Computed values

When GeSiO4 (P21) (at 2 gigapascals) is calculated with r²SCAN, the CBM effective mass is 0.52 mₑ.

When Ga5In2As7 (P1) (-1.2% (100) biaxial strain) is calculated with GGA-PBE (remark: doubtful: it relaxed to a cell whose proportions differ from the given one's by over 8%), the strain energy per atom is 2.826 meV/atom and the ⟨σ∥⟩ (tension positive) is -1.446 GPa.

When YTaO4 (P-4m2) (at 4.5 GPa) is calculated with HSE, the calculated electronic band gap is 3.9 eV. Experiment gives YTaO4 (phase not stated) at ambient pressure an optical gap of 5.2 eV (luminescence excitation spectrum).

We ran MACE-MPA-0 (machine-learned potential) on PdCoFe2 (Pmmm) (remark: without LO-TO splitting) and found that its highest-frequency Γ mode without LO–TO splitting is 211 cm^-1.

We ran LAK on VMnSb2 (P-3m1) and found that its DOS within ~0.2 eV of EF is 0.474 states/eV per atom, its mean Fermi velocity ⟨vF⟩ is 4.514 10⁵ m/s, its spin polarization near the Fermi level is 16.41 % and its maximum spin magnetic moment on a single atom is 3.525 μB.

We ran GGA-PBE on Cd4MgBaSb4 (P2/m) and found that its mean bond length between the Mg site and its 6 nearest neighbours is 3.201 Å.

We ran PW91 on PtCoNi6 (P4/mmm) and found that its DOS within ~0.2 eV of EF is 1.418 states/eV per atom, its spin polarization near the Fermi level is -71.52 % and its maximum spin magnetic moment on a single atom is 1.801 μB.

We ran GFN1-xTB (tight binding) on W2S3Se (Cm) and found that its volume is 17 Å³ per atom.